Task: estimate the PBEsol on r²SCAN+rVV10 geometries result for a free-standing (011) film of 8 cation layers cut from monoclinic (P21/c) HfO2 (with 3 × (O replaced by NH) on each face per 37 Å² cell) (remark: not checked against measurements; sensitive to the arrangement of H).
Answer: magnitude of the difference between its faces' vacuum levels 0.01 eV

Task: estimate the r²SCAN+rVV10 result for a t-Hf0.5Zr0.5O2 (112) slab in vacuum (P42/nmc, 8 cation layers) (cations ordered in alternating Hf and Zr planes, 4 H2O added to each face of the 37 Å² surface cell, Miller indices for a 3.6 × 3.6 × 5.2 Å cell) (remark: not checked against measurements; it may have no barrier to the lower form; sensitive to the arrangement of H; only metastable).
Answer: magnitude of the difference between its faces' vacuum levels 0.00 eV

Q: What does LDA on r²SCAN+rVV10 geometries give for an m-ZrO2 (110) slab in vacuum (P21/c, 8 cation layers) (HF coverage of 3 per 39 Å² on each side) (remark: not checked against measurements; sensitive to the arrangement of H)?
A: The magnitude of the difference between its faces' vacuum levels is 0.00 eV.

Q: What does LDA on r²SCAN+rVV10 geometries give for a freestanding rutile-type TiO2 (P42/mnm) nanosheet with (101) faces and a thickness of 6 cation layers ((2×1) surface cell of 50 Å², 2 HF adsorbed per side) (remark: not checked against measurements; sensitive to the arrangement of H)?
A: The magnitude of the difference between its faces' vacuum levels is 0.00 eV.

Task: estimate the r²SCAN+rVV10 result for an unsupported slab model of β-Ga2O3(001) built from 6 cation layers of the C2/m crystal (4 HF adsorbed per side per 37 Å², (2×1) surface unit cell, indices of the 12.2 × 3.0 × 5.8 Å bulk cell) (remark: not checked against measurements; some molecules are loosely bound and turn easily; sensitive to the arrangement of H).
Answer: magnitude of the difference between its faces' vacuum levels 0.01 eV and change in ionisation energy from the bare film (from the bulk band edge, mean of both faces) -0.21 eV